DFT results

HfRh3 (space group Pm-3m) (-3.6% biaxial strain in the (001) plane) was studied in r2SCAN, where its near-Fermi-level density of states (DOS, window half-width ≈ 0.2 eV) equals 0.833 states/eV per atom, its ⟨v$_F$⟩ equals 4.622 10⁵ m/s, its E$_{strain}$ equals 48.59 meV per atom and its ⟨σ$_∥$⟩ (tension positive) equals -15.04 GPa. GeSc2Se2Te2 (space group I-4m2) (at 2 GPa) was studied in PBEsol, where its volumetric strain equals -3.132 %.